Simulation summary

Task: estimate the HSE06 hybrid DFT result for the (0001) face of chromium sesquioxide (Cr2O3) (R-3c) (outermost layer Cr, subsurface 3 O, from the bulk band edges).
Answer: ionization energy 5.8 eV

Q: What does r2SCAN+rVV10 with HSE06 band edges give for H_{i} in Ca2AuSb (Fm-3m)?
A: The transition level above valence band (+1/-1) is 0.12 eV and the transition level below conduction band (+1/-1) is 0.23 eV.

Q: What does HSE06 hybrid DFT give for Se vacancy in Mg4ZnSe5 (R3m) (site 3a at 0 0 0.75)?
A: The transition level above valence band (+2/0) is 1.69 eV and the transition level below conduction band (+2/0) is 1.36 eV.

Task: estimate the r2SCAN+rVV10 with HSE06 band edges result for Li_{i} in B1 barium monoselenide.
Answer: transition level above valence band (+1/0) 2.77 eV and transition level below conduction band (+1/0) 0.04 eV

Task: estimate the r2SCAN meta-GGA result for a dilute Si impurity in MgAg2In (Fm-3m) (remark: it replaces In; with a chemical potential of -0.15 eV for the replaced atom).
Answer: heat of solution from its element 0.86 eV

Q: What does r2SCAN+rVV10 give for a chemically disordered alloy of Bi1.933B0.067Te3 (R-3m) (remark: The cell didn't keep the structure that is given, since its atoms moved up to 1.2 Å from their sites, so its values are those of a distorted form)?
A: The mixing energy is -3.3 meV/atom, the interaction parameter is -0.255 eV per shared site, the density is 7.50 g/cm³ and the volume above Vegard's law is 1.1 %.

Q: What does r2SCAN meta-GGA give for LiBa2OsO6 (Fm-3m)?
A: The formation energy is -2.3 eV per atom.

Task: estimate the r2SCAN meta-GGA result for Cl on O's site next to a vacancy of O in alpha-Al2O3 (R-3c).
Answer: lowest energy found relative to the nearest pair (charge +3, 3.79 Å apart) 0.98 eV, lowest energy found relative to the nearest pair (charge +3, 3.96 Å apart) 0.27 eV and lowest energy found relative to the nearest pair (charge +3, 4.34 Å apart) 0.38 eV